With r²SCAN, we obtain for a lithium interstitial defect adjacent to a copper atom occupying a zinc lattice site in zinc(II) oxide (charge 0, Cs symmetry, local vibrational mode: the 4th highest of 7) (remark: may lie within the host's longitudinal optical band) a share of the mode's kinetic energy (on the defect's Li) of 0.27, a share of the mode's kinetic energy (on an O 1.85 Å from the defect's Li, the higher in share of 2 such) of 0.15, a share of the mode's kinetic energy (on an O 1.85 Å from the defect's Li, the lower in share of 2 such) of 0.14, a share of the mode's kinetic energy (on an O 2.13 Å from the defect's Li) of 0.12, a share of the mode's kinetic energy (on a nearby O) of 0.07 and a share of the mode's kinetic energy (on an O 1.96 Å from the defect's Li) of 0.02.
Calculations on Zn in solid solution in iridium dioxide (P42/mnm) (rich limits set by the pure elements or spontaneous vacancies, ignoring other compounds) with RPBE on r2SCAN geometries (remark: the same calculation in r2SCAN missed its lab check; this route is in doubt) yield an equilibrium activation energy of diffusion by Ir vacancies, from its most stable site (Ir-rich) of 5.88 eV and an equilibrium activation energy of diffusion by Ir vacancies, from its most stable site (O-rich) of 4.05 eV.
Calculations on those unreacted Si-H bonds that were held in place (7 per cell) around the step SiH2Cl2(g) → SiH2Cl* + Cl* (at two bonded surface atoms (bare Si and bare Ge)) on otherwise hydrogen-terminated Si(110) surface (1.3 nm² cell) with finite-field PBEsol (remark: not checked against measurements; each bond is taken as a local mode) yield a summed infrared intensity of their stretches (before the step, field normal to the surface) of 48 km/mol.
With r2SCAN on HSE06 geometries, we obtain for a tungsten atom occupying an indium lattice site adjacent to a magnesium atom occupying a zinc lattice site in indium gallium zinc oxide (P2/m) (Ga and Zn ordered in rows, charge +2, spin 1/2, on the In site with 6 O at a mean 2.19 Å, about C1 symmetry, nucleus: W with 6 O at 1.92 to 2.04 Å, part of the defect and with the most spin) (remark: sensitive to the k-mesh) a net spin on the atom (in its Voronoi cell) of 0.737 electrons.
With ωB97X-D3(BJ), we obtain for the product adduct in the gas-phase ligand-exchange reaction of GeCl4 with Ga(CH3)3 to give GeCl3CH3 and Ga(CH3)2Cl (singlet) an entropy at 298 K and 1 bar relative to the separated reactants of -144.1 J/(mol K), a Cl-Ga distance (additional bond between the two reactants) of 2.72 Å, a Cl-Ga Mayer bond order (additional bond between the two reactants) of 0.19 and a total Hirshfeld charge on the first reactant's atoms of -0.14 e.
With PBEsol on r2SCAN geometries, we obtain for an osmium atom occupying a nitrogen lattice site in C1 N1 Ti2 (I41/amd) (an ordered alloy) (remark: not checked against measurements) a solution energy (against bulk Os and N2) of 9.61 eV.
With r2SCAN+rVV10, we obtain for the band of the symmetric N-C stretch of CH3 bonded to N (one mode per cell) at the reacting site before the step SiMe3* → SiMe2* + Me* (earlier: SiMe3(NMe2) dissociates at its bond to NMe2) on clean Ru(0001) surface (1.0 nm² cell) (remark: such values missed their lab check in r2SCAN+rVV10) a harmonic wavenumber of 926 cm-1 and a harmonic wavenumber with D in place of H of 808 cm-1.
Calculations on the aqueous oxidation of the Si-H bond of Si-H at a corner of a ten-atom cage cut from silicon and capped with H, as on a (111) face (a cluster model of silicon) by H2SO5 (3 further explicit waters, etchant at 1 mol/L, its parts already together, one-step oxidation) with r2SCAN-D4/SMD//B3LYP-D4 (remark: this method missed its lab check; the change with temperature is unreliable; B3LYP-D4 and ωB97M-V disagree, so the saddle may be misplaced) yield a log10 of the Eyring rate per bond in s⁻¹ (80 °C, 1 mol/L of preassociated etchant) of 1.4 and a log10 of the Eyring rate per bond in s⁻¹ (130 °C, 1 mol/L of preassociated etchant) of 1.8.
Calculations on B migration by the interstitial mechanism in NbSi2 (P6222) (in the slowest direction, along [001]) with r2SCAN + harmonic transition-state theory (remark: not checked against measurements) yield a log10 of the diffusivity in m²/s (100 °C) of -39.3, a log10 of the diffusivity in m²/s (400 °C) of -24.4, a log10 of the diffusivity in m²/s (800 °C) of -17.5, an activation energy of diffusion (Arrhenius slope at 400 °C) of 2.48 eV and a log10 of the diffusion prefactor D0 in m²/s (400 °C) of -5.8.
With r²SCAN, we obtain for the C-F pair, with C interstitial and F substituting off-center for Mo, in molybdenum (Im-3m) (108-site supercell, 2.62 Å apart, sharing no host neighbours, C beside 5 Mo, F beside 4 Mo) (remark: not checked against measurements; may include binding to the vacancy beside F; the interaction reaches far, so further shells and periodic images may matter) a binding energy (positive if they attract) of 0.351 eV.
With LC-ωPBE-D3(BJ)/SMD//B3LYP-D4 with no outer waters, we obtain for the half-cell reaction [TeO2F3(OH)]²⁻(aq) + 2 H⁺(aq) + 2 e⁻ ⇌ [TeOF3(OH)]²⁻(aq) + H2O in water (remark: the same calculation in ωB97M-V/SMD missed its lab check; the method's mean absolute error on like measurements is 0.44 V) a standard reduction potential vs SHE of 0.99 V.
Calculations on the surface reaction Rh(cyclo[CCHCHCHCH])_ads → Rh_ads + cyclo[CCHCHCHCH]_ads on Rh(100) with r2SCAN+rVV10//rev-vdW-DF2 (remark: this method puts whole depositions too far uphill; an adsorbate's ring lies on the surface, and has nearly left its metal) yield a reaction energy (each species adsorbed separately) of 0.58 eV.